{"compound": "tetragonal RbHgF3", "space_group": "I4/mcm, No. 140", "method": "r2SCAN", "formation energy [eV per atom]": -2.2}
{"compound": "triclinic ordered K0.5Li0.5BeF3", "space_group": "P1, No. 1", "method": "r2SCAN+rVV10", "formation energy [eV per atom]": -3.4}
{"compound": "CsZnSb2", "space_group": "P21/c", "method": "r2SCAN", "formation energy [eV per atom]": -0.3}
{"compound": "orthorhombic Ti3NiB4", "space_group": "Pmmm, No. 47", "method": "r2SCAN", "formation energy [eV per atom]": -0.9}
{"compound": "hexagonal nitrate of soda", "space_group": "P-62c, No. 190", "method": "r2SCAN", "formation energy [eV per atom]": -1.0, "expt.": "NaNO3 (R-3c): formation enthalpy = -467.85 kJ/mol (298 K)"}
{"compound": "tetragonal LaCuSi3", "space_group": "I4mm, No. 107", "method": "r2SCAN+rVV10", "formation energy [eV per atom]": -0.4}
{"compound": "trigonal SrLa4Ti4O15", "space_group": "P3c1, No. 158", "method": "r2SCAN", "formation energy [eV per atom]": -3.6}
{"compound": "monoclinic Hg2SCN", "space_group": "C2/m, No. 12", "method": "r2SCAN+D4", "formation energy [eV per atom]": 0.2}
{"compound": "rhombohedral Hf2AsS2", "space_group": "R-3m, No. 166", "method": "rev-vdW-DF2", "formation energy [eV per atom]": -1.4}
{"compound": "HCl", "space_group": "R3", "method": "r2SCAN+rVV10", "formation energy [eV per atom]": -0.6}
{"compound": "triclinic Li3Ge4Cl11", "space_group": "P-1, No. 2", "method": "r2SCAN+D4", "formation energy [eV per atom]": -1.3}
{"compound": "Li3H", "space_group": "R-3m", "method": "r2SCAN", "formation energy [eV per atom]": -0.2}